First-principles data

| Crystal | Case | Method | Separation between copper and its 4th closest neighboring carbon atom [angstrom] | Cu–C stretching force constant for the 4th nearest C atom [eV/Å²] | Separation between copper and its 5th closest neighboring carbon atom [angstrom] | Cu–C stretching force constant for the 5th nearest C atom [eV/Å²] |
|---|---|---|---|---|---|---|
| cubic diamond (carbon) | Cu_i defect, charge state -2, 1 unpaired electron | r2SCAN meta-GGA | 1.80 | 17.2 | 2.01 | 4.6 |